Computed values

1. CuAl [C2/m], (310) slab, outer planes as cut: Al/Cu/Al/Cu at depths of 0.0/0.3/0.7/0.9 Å, axes: 12.1 × 4.1 × 6.9 Å: rev-vdW-DF2 (remark: not checked against measurements) E_surf (at mid-range chemical potentials) 1.6 J/m^2, E_surf (Al-poor limit) 1.6 J/m^2, E_surf (Al-rich limit) 1.6 J/m^2
2. HCl-adsorbed InP(110) (surface density 6.1 HCl nm⁻², no preadsorbed species), 1.47 nm² supercell: r2SCAN+rVV10 (remark: a rebuilt layer, which a real surface needn't reach) mean Bader charge of lifted surface In bonded to 2 Cl from the added atoms, before modification 0.87 e, mean Bader charge after the modification, lifted surface In bonded to 2 Cl of the added atoms 1.37 e, mean bond length before surface treatment for the retained back bonds to phosphorus of a lifted surface indium atom binding 2 added Cl 2.509 Å, average length of the intact In–P back bonds after surface modification (lifted surface In bonded to 2 added Cl) 2.574 Å
3. zinc blende Al0.75Sc0.25N with Y on 8.33% of the cation sites, stress-free, one quasi-random Al32Sc12Y4N48 cell: r2SCAN+rVV10 effective coordination number (ECN) of N 3.7, average bond length of N 1.956 Å
4. titanium monoaluminide (TiAl) [P4/mmm], H hopping between interstitial positions, tunneling neglected, fastest direction, which lies in the (001) plane, at 1 bar H2, assuming a dilute solution and no compound formation: r2SCAN+rVV10 + harmonic transition-state theory on rescaled r2SCAN geometries and vibrations (remark: not checked against measurements; run without spin, though r2SCAN would give the crystal moments; beyond the dilute limit, so only a formal value) log₁₀ of the permeability Φ (atoms m⁻¹ s⁻¹) at 100 °C 13.4
5. W-for-Mo substitution in a freestanding 2H-phase MoS2 monolayer: r2SCAN+rVV10 (remark: not checked against measurements) charge-neutral formation energy with respect to bcc tungsten and bcc molybdenum 0.21 eV
6. unsupported (001) nanosheet comprising 6 cationic layers of orthorhombic Pca21-Hf0.5Zr0.5O2, polarization along the c axis, alternating Hf/Zr layers, per 26 Å² surface cell: 2 adsorbed H2O per side, 1 H⁺ moved from the positive to the negative side: PBEsol on r2SCAN+rVV10 geometries (remark: not checked against measurements; rough, as the bare film leaves this phase) total adsorption energy E_ads of H2O per cell, referenced to the clean film (negative = exothermic) -6.096 eV
7. the gas-phase dissociative electron attachment e⁻ + Si(CH2tBu)(OMe)3 → Si(CH2tBu)(OMe)2⁻ + OCH3: ωB97M-V//ωB97X-D3(BJ) (remark: not checked against measurements) 0 K thermochemical limit for the reaction 3.93 eV
8. gaseous RuMeCl, name: chloro(methyl)ruthenium: B2GP-PLYP-D3(BJ)//ωB97X-D3(BJ) (remark: the singlet is spin-contaminated, so the true gap may differ much; a ground state's spin is unsure) quintet-to-singlet electronic energy change 0.54 eV
9. monoclinic (P21/c) HfO2 with La on 6.25% of the cation sites and compensating vacancies on 1.56% of the O sites, clamped to the polar phase's (001) plane at +2% biaxial strain, in its own lowest orientation, one quasi-random Hf30La2O63 cell: r2SCAN+rVV10 average dynamical charge of La, Born (transverse) 4.30 e, average dynamical charge of Hf, Born (transverse) 5.12 e, average dynamical charge of O, Born (transverse) -2.57 e
10. amorphous In-Ga oxide (In:Ga = 3:1), O atom (bonded to 1 In and 2 Ga; 2.29 Å from the defect) at interstitial H (charge -1; as H on metal; nearest metals In at 1.8 Å, In at 1.9 Å, Ga at 2.8 Å, Ga at 3.0 Å and Ga at 3.7 Å): LAK on r2SCAN geometries (remark: such values missed their lab check; a learned potential made the glass; usually not the lowest form at this charge) ¹⁷O quadrupole coupling constant (C_Q) -5.43 MHz
11. pseudomorphic Ta on Mg(0001): GGA-PBEsol (remark: the same calculation in r2SCAN+rVV10 missed its lab check on wetting) energy change per atom on transferring metal from its unstrained bulk to monolayer 1 (negative when it wets) 2.11 eV, energy change per atom on transferring metal from its unstrained bulk to monolayer 2 -0.21 eV, energy change per atom on transferring metal from its unstrained bulk to monolayer 3 0.33 eV, difference in surface energy between the 1 ML-covered and clean substrate, film atoms referenced to the bulk metal 3.87 J/m^2, −E_ads per atom for the first monolayer, relative to free atoms (positive = bound) 6.82 eV, burial energy per atom of the first monolayer, below the substrate's top layer -0.89 eV
12. pristine tungsten (110) substrate, O atom (bonded to Mo, and to 3 W of the surface) of intact adsorbed MoO2Cl2, coverage 0.88 × 10¹⁴ cm⁻²: r2SCAN ΔSCF on r2SCAN+rVV10 geometries (remark: not checked against measurements; partly dissociated, with a bond stretched by over 18%; at best metastable, as a reacted form is lower) O 1s XPS chemical shift referenced to O bonded to Mo in the free MoO2Cl2 molecule after addition of the adsorbate-free surface's work function -2.40 eV, initial-state contribution to the oxygen 1s chemical shift from oxygen bonded to molybdenum in MoO2Cl2 vapour, corrected by adding the adsorbate-free substrate's work function 0.39 eV, final-state term of ΔBE(O 1s) vs. O bonded to Mo in gas-phase MoO2Cl2, after adding the work function Φ of the adsorbate-free surface -2.79 eV
13. polar orthorhombic HfO2 with Ti substituting for 3.12% of the cations, fully relaxed, single Hf31TiO64 SQS: HSE06 hybrid DFT (remark: not checked against measurements) a-axis lattice parameter 5.245 Å, b 5.024 Å, lattice constant c 5.055 Å
14. (323) twin boundary in θ-CuAl2: LAK + Landauer transport (remark: the same calculation in r2SCAN missed its lab check on pure metals' clean boundaries; may include another fault beside the boundary) specific resistance 1.19 fΩ m², mean electron reflection probability 53.2 %, conductance per area from the Landauer formula 0.4452 ×10¹⁵ S/m²
15. a-InZnO (In:Zn = 1:5), O atom (bonded to 1 In and 3 Zn; 2.33 Å from the defect) at interstitial H (charge -1; as H on metal; nearest metals Zn at 1.6 Å, Zn at 1.7 Å, Zn at 2.7 Å, Zn at 2.8 Å and In at 2.8 Å): HSE06 on r2SCAN geometries (remark: such values missed their lab check; a learned potential made the glass; usually not the lowest form at this charge) ¹⁷O quadrupole coupling constant (C_Q) -2.88 MHz
16. clean (0001) surface of ruthenium, reaction [C2H3O2]* + Ru(dmbd)(CO)3 → [C2H3O2]Ru(dmbd)(CO)2* + CO (Ru(dmbd)(CO)3 = tricarbonyl(2,3-dimethylbutadiene)ruthenium) at a full inhibitor layer of acetic acid (bound by AcOH → C2H3O2* + ½ H2; 7.6 per nm²), 10 Pa gas pressure, 1.57 nm² cell: transition-state theory on optB88-vdW//r2SCAN+rVV10 (remark: not checked against measurements; an unconfirmed saddle; with estimated vibrations) Arrhenius activation energy for reaction from the adsorbed state (250 °C) 2.27 eV, base-10 logarithm of the unimolecular rate constant from the adsorbed state in s⁻¹ at 250 °C -10.1, log10(k_rev/s⁻¹) at 250 °C 11.1, log10 of the reaction probability per surface collision at 250 °C -24.2
17. amorphous Al2O3 with 7.2 OH/nm², reaction [C4H9O3P]H* + MoF6 → [C4H9O3P]MoF5* + HF at a full inhibitor layer of butylphosphonic acid (bound by BuPO3H2 + OH* → PC4H10O3* + H2O; 5.4 per nm²), surface cell area 1.11 nm²: HSE06-D3(BJ)//r2SCAN+rVV10 (remark: not checked against measurements; one patch of a glass that a learned potential made; the reference layer relaxed to a lower form; the slab has a lower form) ΔE‡ relative to the separated reactants 1.40 eV, E_a from the adsorbed state 1.77 eV, ΔE_r for forming the adsorbed products from the non-interacting reactants 0.65 eV, reaction energy from the separated reactants to the separated products 0.51 eV
18. indium gallium zinc oxide (InGaZnO4) [P2/m], (N_O–Li_Zn) defect complex, ordered cation arrangement, most stable geometry at each charge q: r2SCAN meta-GGA (remark: not checked against measurements) relaxation volume in charge state -1 with the Fermi level at the valence band maximum -1.4 Å^3, relaxation volume in charge state -1 with the Fermi level at the conduction band minimum -4.6 Å^3
19. neutral Ru atom interacting with a neutral In atom in vacuum, lowest state identified, spin-unrestricted SCF: scalar-relativistic r2SCAN difference between the numbers of majority- and minority-spin electrons at 0.35 Å 3, difference between the numbers of majority- and minority-spin electrons at 0.4 Å 3, difference between the numbers of majority- and minority-spin electrons at 0.45 Å 5, difference between the numbers of majority- and minority-spin electrons at 0.5 Å 5, difference between the numbers of majority- and minority-spin electrons at 0.6 Å 1, difference between the numbers of majority- and minority-spin electrons at 0.7 Å 1
20. C49 HfSi2(001) with a flat, clean surface, primitive surface cell: r2SCAN meta-GGA (remark: not checked against measurements) share of reflected electrons that change band 0.23
21. O interstitial near the amorphous Al2O3/amorphous InGaZnO4 interface, amorphous InGaZnO4 layer, 1.5 Å away from interface 1, bonded to 1 oxygen when the charge is +2, and to 1 aluminum and 1 gallium when it is -2: r2SCAN meta-GGA (remark: one site in one model; the glass itself may hold the carrier; includes a wider rearrangement of the stack; not converged with the cell's size; the same calculation in HSE06 missed its lab check) defect level (+2/+1) above E_V of a-InGaZnO4 0.11 eV
22. B–O bond cleavage in the borosilicate glass cluster model [B(OH)F2-OSiH3]⁻ by HF2⁻ in aqueous solution, reactants plus 3 explicit H2O, etchant conc. 1 M, dissociative mechanism: ωB97M-V/SMD//B3LYP-D4 (remark: this method missed its lab check; continuum solvation is poor at so high a charge) ΔE_elec of the reactant complex vs. separated reactants -41.3 kJ/mol, electronic energy of the first transition state relative to the separated reactants (B-O breaks and H transfer) 26.0 kJ/mol, electronic energy of the intermediate relative to the separated reactants (with the bond broken and nothing in its place) 28.2 kJ/mol, electronic energy of the post-reactive complex measured from the reactants at infinite separation -55.9 kJ/mol
23. Ge in place of one Si atom in the top plane of the Si/Ti-terminated C54-TiSi2(131) surface, axes a < b < c: RPBE on rescaled rev-vdW-DF2 geometries (remark: the same calculation in rev-vdW-DF2 missed its lab check on pure metals) substitution energy E_sub (Ge on the Si site, elemental solid reference states) -0.13 eV, segregation energy E_seg with respect to the same type of site at a depth of 4.6 Å (negative if this site is favoured) -0.46 eV
24. (100)-oriented β-ZrF4 surface, reaction Zr(OiPr)2* + F* + iPrOH(g) → Zr(OiPr)3* + HF(g) at a top Zr atom (originally bonded to 6 F), 1.54 nm² supercell: ωB97M-V//r2SCAN+rVV10 (remark: not checked against measurements; a state may be metastable) ligand-uptake reaction energy 0.61 eV